In6PAs5 (P3m1), -2.4% biaxial strain in the (0001) plane by PET-OMAD-S (machine-learned potential) → energy relative to the unstrained structure 11.57 meV per atom, average in-plane stress (tensile positive) -2.867 GPa
ordered Sc0.8Al0.2N (No. 166), [0001] axis strained uniaxially by -1.2% by PET-MAD-S 1.6 (machine-learned potential) → energy relative to the unstrained structure 2.081 meV per atom, uniaxial tensile stress (negative in compression) -5.237 GPa